Computed values

According to PBEsol ΔSCF on r²SCAN+rVV10 geometries, a C atom (in a molecule with no bond to the surface; bonded to 2 H, O and C) of intact adsorbed EtOH on (101) surface of α-cristobalite SiO2 with a single-silanol density of 4.9 nm⁻² (adsorption density 0.61 nm⁻²) (remark: not checked against measurements) has a core-level C 1s binding-energy shift (relative to C bonded to 2 H, O and C in gaseous EtOH) of 0.22 eV.